Calculated properties

1. Pb4S2SeTe [R3m]: PBE formation energy -0.51 eV/atom
2. intermetallic Ag2In3 [P-3m1, #164]: PBEsol formation energy 0.01 eV/atom
3. Al2As2Ga3InN4 [P1, #1]: AM05 (remark: doubtful: it includes the strain energy of another functional's geometry) formation energy -0.50 eV/atom
4. CdHgSeTe [R3m]: PBEsol formation energy -0.29 eV/atom
5. InGaSe2 (indium gallium selenide) [R3m, #160]: PET-OMAD-S+D3(BJ) (machine-learned potential) formation energy -0.45 eV/atom
6. FeCoB2 (iron cobalt boride) [Pmn2_1, #31]: PBE formation energy -0.36 eV/atom
7. TaRuO4 (tantalum ruthenium oxide) [Pmmm, #47]: PBEsol formation energy -1.91 eV/atom
8. RuFe2Ni [P4/mmm]: LDA (remark: doubtful: it includes the strain energy of another functional's geometry) formation energy 0.28 eV/atom
9. YSc2Al2N5 [R3m]: LDA formation energy -1.92 eV/atom
10. ZrHf2TiN4 (zirconium hafnium titanium nitride) [Cm, #8]: r2SCAN (remark: doubtful: it includes the strain energy of another functional's geometry) formation energy -1.97 eV/atom
11. BiNbS2Se2 [Pm]: PBE+D3(BJ) formation energy -0.62 eV/atom
12. TiCrSb2 (titanium chromium antimonide) [P-3m1, #164]: PBE (remark: doubtful: it includes the strain energy of another functional's geometry) formation energy -0.17 eV/atom
13. Bi2Sb4Se6Te3 [C2/m, #12], ultrathin sheet, 1L: r2SCAN (remark: doubtful: it includes the strain energy of another functional's geometry) formation energy -0.23 eV/atom
14. ZrSnN2Cl2, sheet: PBE formation energy -0.95 eV/atom
15. Ca4SnPbO8 (calcium tin lead oxide) [P2/m, #10]: MACE-MPA-0 (machine-learned potential) formation energy -2.47 eV/atom
16. intermetallic KCoNiIn9 [P-6m2, #187]: MACE-MPA-0 (machine-learned potential) formation energy -0.10 eV/atom
17. LuGa3O6 (lutetium gallium oxide) [Cm, #8]: MACE-MPA-0+D3(BJ) (machine-learned potential) formation energy -2.51 eV/atom
18. Ba2O5S [C2/m, #12]: SevenNet-l3i5 (machine-learned potential) formation energy -2.29 eV/atom
19. intermetallic Pt2NiCu9 [P4/mmm, #123]: SevenNet-0 (machine-learned potential) formation energy -0.08 eV/atom
20. normal spinel O4SnZn2: PW91 formation energy -1.48 eV/atom
21. Al7GaS4Se2Te2, ultrathin sheet: PBE formation energy -0.68 eV/atom
22. MgZn3O4 [Pm]: MACE-MPA-0+D3(BJ) (machine-learned potential) formation energy -1.89 eV/atom
23. TaNbN2 (tantalum niobium nitride) [P-6m2, #187]: PBEsol formation energy -1.29 eV/atom
24. Bi4GeSnTe8 [C2/m, #12]: r2SCAN (remark: doubtful: it includes the strain energy of another functional's geometry) formation energy -0.23 eV/atom